First-principles data

optB88-vdW//rev-vdW-DF2 gives the reaction Si2H6* → 2 SiH3* on Si-terminated tetragonal MoSi2(112) precovered with 7.3 O per nm² (surface cell area 1.24 nm²) (remark: not checked against measurements; the surface itself rearranges; the layer rearranges into a lower form than its reference; the layer has a lower arrangement that the search missed; may include a further rebuilding of the surface) a reaction energy relative to isolated adsorbed species, without coadsorbate interactions of -1.66 eV.
r²SCAN+rVV10 gives the etch step *GeF + *O + HF(g) + H2O(g) → *GeF-F + *O-H + H2O(g) (HF splitting its H-F bond over GeF and O, with H2O as the proton's relay) on fluorine-covered rutile GeO2(110) slab with 5.6 atop and 5.6 bridge-site F atoms per nm² (1.07 nm² surface cell) (remark: not checked against measurements; other bonds change too; sensitive to the slab's thickness) a net reaction energy including product desorption, relative to the separated reactants of 1.05 eV, a reaction energy from the separated reactants to the adsorbed products, before desorption of 0.79 eV and a desorption energy of the product molecule of 0.25 eV.